First-principles data

MnRuRhGe (F-43m), (001) in-plane biaxial strain of -2% / LDA / volume per atom: 12.8 Å³ per atom